First-principles data

Crystal  Symmetry  System  Theory  Remark  Result
(110) surface of silicon with every outermost atom terminated by a single hydrogen atom  -  etch step (*Si)(*SiH)2Si• + ClF3(g) → (*Si)(*SiH)2SiF + ClF2(g) (the dangling bond taking F from ClF3), A$_{cell}$ = 1.25 nm²  rev-vdW-DF2//r2SCAN+rVV10  not checked against measurements; other bonds change too  reaction energy ΔE$_{r}$ (free reactants to adsorbed products, desorption excluded) -5.88 eV
product complex of the gas-phase protolysis Ti(N(CH3)2)4 + CH3CH(CH3)OH → Ti(CH3CH(CH3)O)(N(CH3)2)3 + HN(CH3)2  -  singlet spin state  ωB97X-D3(BJ)  -  titanium–nitrogen distance for the bond that the reaction cleaves 2.43 Å; Ti-N Mayer bond order (bond broken by the reaction) 0.28; hydrogen–oxygen distance for the bond that the reaction cleaves 2.77 Å; H-O Mayer bond order (bond broken by the reaction) 0.00; r(Ti–O) for the bond made in the reaction 1.84 Å; Mayer bond order (MBO) of the Ti–O bond created during the reaction 0.93
CdF2(111)  -  reaction Cd* + 2 F* + 2 HCl(g) → Cd vacancy + CdCl2(g) + 2 HF(g) at a top Cd atom (originally bonded to 7 F), 1.50 nm² cell  r2SCAN+rVV10  this method missed its lab check on which materials etch  overall reaction energy per removed atom 3.13 eV
monoclinic HfO2  P21/c  S on O's site next to S on O's site, charge 0, on the O site with 3 Hf at 2.04 to 2.14 Å, atom: Hf with 5 O at 2.07 to 2.31 Å and 2 S at 2.39 to 2.43 Å, 2.4 Å from the defect  PBEsol ΔSCF on r2SCAN geometries  such values missed their lab check, which had only other elements; the frozen core may make Hf's shifts 10 to 20% too large  Hf 4f core-level shift relative to the perfect crystal -0.53 eV
otherwise clean Ge (001)-2×1 surface with +1.5% in-plane lattice strain  -  reaction SiH3* → SiH2* + H* (decomposition of an adsorbed fragment; the group's H moves to a surface Ge atom that is three or more bonds from its site, and its Si atom bonds to a surface Ge atom that is two bonds from its site) at the two atoms of one dimer (Ge-SiH3 and Ge-H), in-plane supercell area 2.64 nm²  r2SCAN+rVV10  other bonds change too; the saddle covers only part of the step  TS distance between the H and Ge atoms that become bonded 1.63 Å; TS distance between the Si and Ge atoms that become bonded 5.16 Å; R(Si-H) in the transition-state geometry, bond broken 1.91 Å; lower bound on the imaginary vibrational wavenumber of the transition state 391 cm-1
H_O defect in an a-HfO$_{2}$/a-SiO$_{2}$ stack between TiN(001) electrodes with 1.7 surplus O/nm²  -  10.9 Å from the electrode's outer plane at interface 1 (with the amorphous HfO2) and 1.3 Å from the boundary between the oxides, in the amorphous HfO2, at a site bonded to 3 Hf, 8.6×10¹³ per cm²  r2SCAN  one site in one model; another charge is nearly as low  equilibrium defect charge state at the electrode's Fermi level 0.00 e; electrons donated by the defect to the electrode (Bader) 0.02; charge state of the H atom by Bader charge partitioning -0.67 e; nearest-neighbour distance of the H atom (H–Hf) 2.070 Å
gaseous Nb(C9H18N)4 (C9H18N has SMILES CC(C)(C)C(=[N-])C(C)(C)C)  -  from the crystal with space group Pnna, 4 formula units per primitive cell  rev-vdW-DF2  -  dipole moment magnitude 0.00 D; d$_{avg}$(Nb–N) 1.943 Å
β-Ga2O3  C2/m  Mo on Ga's site, charge 0, spin 3/2, on the Ga site with 6 O at a mean 2.00 Å, about Cs symmetry, nucleus: Ga with 6 O at 1.93 to 2.09 Å, 3.12 Å from the atom with the most spin, mean of 2 alike  r2SCAN on HSE06 geometries  -  ⁶⁹Ga quadrupolar coupling constant C$_{Q}$ 11.6 MHz; net spin within the atom's Voronoi cell 0.007 electrons
hexagonal BN  -  complex of O incorporated on the N sublattice and antisite N on the B sublattice, experimental lattice parameters, q = 0, S = 1/2, approximately Cs symmetry  DD-PBE0 on HSE06 geometries  -  combined contribution of all boron atoms to the net spin magnetisation 0.14 electrons; combined contribution of all nitrogen atoms to the net spin magnetisation 0.83 electrons; combined contribution of all oxygen atoms to the net spin magnetisation 0.02 electrons
hexagonal La$_{2}$O$_{3}$  -  complex of Y incorporated on the La sublattice and Y incorporated on the La sublattice, charge -1, spin 1/2, about C1 symmetry, nucleus: Y with 7 O at 2.23 to 2.78 Å, part of the defect, 7.2 Å from the atom with the most spin  HSE06  the defect's images may have set the spin's place; the isotropic part lacks core polarization  ⁸⁹Y HFC principal value (smallest in magnitude) 0.10 MHz; ⁸⁹Y principal hyperfine coupling constant (intermediate in magnitude) 0.11 MHz; largest-magnitude principal component of A(⁸⁹Y) 0.15 MHz
the aqueous cleavage of the Si-Si bond of Si(SiH3)F2-SiH3 (a cluster model of silicon) by F⁻  -  no further explicit waters, etchant at 1 mol/L, associative path  r2SCAN-D4/SMD//B3LYP-D4  this method missed its lab check; rough, as its top isn't a saddle; with so few waters the barrier may be far off  overall free-energy barrier ΔG‡ (25 °C, largest climb from the reactants or any earlier minimum) 71.3 kJ/mol; base-10 logarithm of the per-bond Eyring rate in s⁻¹ at 25 °C and an etchant concentration of 1 mol L⁻¹ 0.3
ionization equilibrium [As(C$_{2}$O$_{4}$)(OH)] + H$_{2}$O ⇌ H⁺ + [As(C$_{2}$O$_{4}$)(OH)$_{2}$]⁻ in water  -  ligand, in any protonation state: oxalate  DLPNO-CCSD(T)/CBS//B3LYP-D4 plus ωB97M-V/SMD solvation with no outer waters and a literature proton hydration energy  the same calculation in ωB97M-V/SMD missed its lab check; the method's mean absolute error on like measurements is 4.4 log units  pKa value at 25 °C 5.4